Computed values

Q: What does RPBE on rescaled PBEsol geometries give for a free-standing 1.2 nm thick (111) film of cubic cobalt (Co) (Fm3̄m) ([12̄1] transport, 6 ML slab, 300 K) (remark: not checked against measurements)?
A: The width-normalized ballistic conductance at ΔEF = -0.2 eV is 19.2 G₀/nm, the width-normalized ballistic conductance at ΔEF = -0.1 eV is 17.5 G₀/nm, the width-normalized ballistic conductance at ΔEF = +0.1 eV is 19.2 G₀/nm and the width-normalized ballistic conductance at ΔEF = +0.2 eV is 20.5 G₀/nm.

Q: What does PBE0-D3(BJ) give for gaseous RuHI2?
A: The electric dipole moment is 0.51 D, the E_HOMO is -7.38 eV, the calculated energy difference between the LUMO and the HOMO is 3.34 eV, the ZPE correction to the electronic energy is 19.0 kJ mol⁻¹, the standard entropy S° at 298 K is 353 J/(mol K) and the strongest infrared absorption peak, harmonic wavenumber is 278 cm^-1.